* 3R-WS2 (space group R3m), +3.6% shear strain between [1-100] and [0001]: GFN1-xTB (tight binding) E(ε) − E(0) 1.139 meV atom⁻¹, τ 0.628 GPa
* TaReS2Se2 (space group R3m): MACE-MPA-0 (machine-learned potential) (remark: doubtful: it includes the strain energy of another functional's geometry) formation energy from the elements -0.54 eV/atom
* EuSr₂Al₂As₄ (space group C2/c, No. 15): PBE+U a 13.56 angstrom, b-axis length 10.55 angstrom, lattice parameter c 6.860 angstrom, β (conventional cell) 90.40 degrees
* GeSi4C5 (space group R3m), on the lattice of SnSi4C5: DFT-PBEsol directionally averaged hole effective mass (harmonic mean) 0.552 m₀
* NaCl-type SnP: DFT-r2SCAN formation energy from the elements 0.01 eV/atom
* ordered AlP₀.₅As₀.₅ (space group R3m, No. 160), (0001) in-plane biaxial strain of +1%: PET-MAD-S 1.6 (machine-learned potential) E(ε) − E(0) 2.297 meV atom⁻¹, direction-averaged in-plane stress σ_ip (positive for tension) 1.640 GPa
* WSSe, 2D sheet, in-plane ε_xx = ε_yy = +3%: WC lowest ω_opt(Γ) (< 0 if imaginary) 196.7 1/cm
* Rb₂TeO₃ (space group C2/m, No. 12), (010) in-plane biaxial strain of -2%: PET-OMAD-S (machine-learned potential) E(ε) − E(0) 2.419 meV atom⁻¹, direction-averaged in-plane stress σ_ip (positive for tension) -0.853 GPa